First-principles data

Task: estimate the the study of adsorption in HSE06+D4 (starting from r2SCAN's structures) result for the (012) surface of NiPd3Si4 (P21/m).
Answer: adsorption energy of CO by HSE06+D4 -0.93 eV